Calculated properties

At the LDA level, Ba2BiTaO6 [#123] (at 8 GPa) shows a relative volume change of -5.137 %. According to PBE, Ti6GaBSb [P-6] (at 8 GPa) has a relative volume change of -5.427 %.